{"compound": "ordered SrMnSn0.25Ge0.75", "space_group": "I4mm", "method": "PET-OMat-S (machine-learned potential)", "remark": "not the ground state", "bulk modulus [GPa]": 22}
{"compound": "Sn2Pb4SiO8", "space_group": "I-4m2", "method": "hybrid DFT (HSE06)", "computed band gap [eV]": 2.5}
{"compound": "ZnMg5O6", "space_group": "P4/mmm", "system": "+1% biaxial strain in the (001) plane", "method": "DFT (r2SCAN)", "energy relative to the unstrained cell [meV/atom]": 1.747, "mean in-plane stress, positive in tension [GPa]": 3.160}
{"compound": "HgMg5S2Te4", "space_group": "P3m1", "method": "hybrid DFT (HSE06)", "formation energy [eV per atom]": -1.0}
{"compound": "L10 PdNi", "space_group": "P4/mmm", "method": "hybrid DFT (HSE06)", "lowest optical phonon at the zone centre (negative if imaginary) [cm⁻¹]": 170.0}
{"compound": "ZnCa2F6", "space_group": "P-3m1", "method": "DD-PBE0", "computed smallest direct gap [eV]": 10.74}
{"compound": "Zn3HgMg2Se6", "space_group": "P3m1", "method": "DFT (PBEsol)", "volume [Å³ per atom]": 25}
{"compound": "LuBaO6Cl", "space_group": "P312", "method": "DFT (PBEsol)", "remark": "doubtful", "hole mass (harmonic mean over directions) [m_e]": 3.375}